{"formula": "an adlayer of N(CH3)2 on Al/Co-terminated CoAl(110)", "case": "0.91 nm² cell", "xc": "rev-vdW-DF2", "remark": "not checked against measurements; the program warned about an electronic state", "mean formation energy per adsorbate (5.5 per nm², against CH4(g), NH3(g) and H2(g)) [eV]": 1.76}
{"formula": "GaN", "sg": "P63mc", "case": "Zn on Ga's site at the extrinsic stacking fault on (0001), charge -1", "xc": "r2SCAN", "Bader charge of Zn (on the site nearest the fault plane) [e]": 1.11, "distance from Zn to its nearest atom (on the site nearest the fault plane) [Å]": 2.016, "Bader charge of Zn (far from the fault) [e]": 1.12, "distance from Zn to its nearest atom (far from the fault) [Å]": 2.02}
{"formula": "solid In(C15H27P2) (C15H27P2 has SMILES CC(C)(C)c1pc(C(C)(C)C)c(C(C)(C)C)[p-]1)", "case": "molecular crystal, space group P-1, 2 formula units per primitive cell, an ordered model of a disordered crystal", "xc": "rev-vdW-DF2", "mean In-P bond length [Å]": 2.955, "shortest intermolecular C-H contact [Å]": 2.71, "shortest intermolecular H-H contact [Å]": 2.19, "shortest intermolecular P-H contact [Å]": 3.09, "shortest intermolecular In-P contact [Å]": 3.85}
{"formula": "the gas-phase dissociation Cu(hfac)(vtms) → Cu(vtms) + hfac", "case": "hfac: hexafluoroacetylacetonato, vtms: vinyltrimethylsilane", "xc": "ωB97M-V//ωB97X-D3(BJ)", "remark": "not checked against measurements", "bond dissociation energy at 0 K [eV]": 5.15}
{"formula": "IrO2 on Ir(111)", "xc": "rev-vdW-DF2", "shortest bond from adsorbate Ir to surface Ir [Å]": 2.49, "shortest bond from adsorbate O to surface Ir [Å]": 2.00, "longest Ir-O bond length within the adsorbate [Å]": 1.86}
{"formula": "hydroxylated α-cristobalite SiO2(101) (4.9 OH/nm², single silanols)", "case": "etch step (*O)3Zr(OH) + HF(g) → (*O)3ZrF + H2O(g) (HF replacing OH; Zr in place of the reacting Si atom), 1.63 nm² cell", "xc": "r2SCAN+rVV10", "change in the cell's outward dipole (after the step, with any gaseous product gone, from the surface before the step) [e Å]": -0.03}
{"formula": "Lu-substituted GaN in the layered hexagonal phase, kept flat, with Lu at 16.7% cation-site occupancy", "case": "clamped to the wurtzite phase's (0001) plane at -3% biaxial strain, one quasi-random Ga40Lu8N48 cell", "xc": "PBEsol", "remark": "not checked against measurements", "lattice constant a [Å]": 3.171, "lattice constant c [Å]": 5.836}
{"formula": "cyclo[C(C(CH2)2)CHCHC(CH3)CHCH]* → cyclo[C(C(CH2)2)CCHC(CH3)CHCH]* + H* on Ru(10-15)", "xc": "harmonic transition-state theory on r2SCAN+rVV10//rev-vdW-DF2", "remark": "the same calculation in rev-vdW-DF2 missed its lab check on barriers", "log10 of the forward rate constant in s⁻¹ (200 °C)": 8.1, "log10 of the forward rate constant in s⁻¹ (300 °C)": 8.8, "log10 of the forward rate constant in s⁻¹ (400 °C)": 9.4, "log10 of the backward rate constant in s⁻¹ (300 °C, per site at unit coverages)": 5.6}
{"formula": "free-standing (100) slab of monoclinic (P21/c) HfO2 with 6 cation layers", "case": "with 2 NH3 taken up on each face per 27 Å² cell", "xc": "one-shot HSE06 on r2SCAN+rVV10 orbitals and geometries", "remark": "not checked against measurements; the lowest empty level may be a vacuum state; sensitive to the arrangement of H; the k-mesh can miss a band edge", "electron affinity (mean of both faces) [eV]": 0.56, "computed band gap (counting any surface states) [eV]": 4.68}
{"formula": "a-Al2O3 with 7.2 OH/nm²", "case": "etch step *Al + *OH + HF(g) + H2O(g) → *Al-F + H2O(g) + H2O(g) (HF turning OH into H2O, with H2O as the proton's relay), 1.11 nm² cell", "xc": "ωB97M-V//r2SCAN+rVV10", "remark": "not checked against measurements; a better way to the gas may need less; a lower path may exist; one patch of a glass that a learned potential made; the surface is metastable, as it has a lower form", "overall barrier (largest rise from any state to a later one, desorption included) [eV]": 0.95}
{"formula": "the reaction HCN* → CH* + N* on Si/Ti-terminated C54-TiSi2(131) (axes a < b < c)", "xc": "harmonic transition-state theory on r2SCAN+rVV10//rev-vdW-DF2", "remark": "the same calculation in rev-vdW-DF2 missed its lab check on barriers", "log10 of the backward rate constant in s⁻¹ (300 °C, per site at unit coverages)": -3.6, "log10 of the reaction probability per collision from the gas (300 °C)": 0.0}
{"formula": "an extra Tl atom in organosilicate glass (SiCOH) with CH2 as a quarter of its bridges", "case": "charge +3, Fermi level at mid-gap, mean over cells' lowest sites", "xc": "r2SCAN", "remark": "not checked against measurements; the glass is a bond-switching model", "solution energy (against bulk Tl) [eV]": 6.50, "solution energy (against a free Tl atom) [eV]": 4.41}